Computed values

Q: What does r2SCAN molecular dynamics give for one impact of a neutral 25 eV Kr atom on half-monolayer O on Mo(110), (2×1) structure with O in threefold-coordinated hollow sites (incident along the normal, on a line that passes 0.97 Å from Mo 0.1 Å below the top and 1.70 Å from Mo at the top, slab at 0 K) (remark: not checked against measurements; one trajectory, not a mean)?
A: The kinetic energy of the scattered Kr is 2.67 eV, the Kr energy retention on reflection is 10.7 %, the θf (scattered Kr, from normal) is 16 ° and the scattering angle θ of reflected krypton (from the direction of incidence) is 164 °.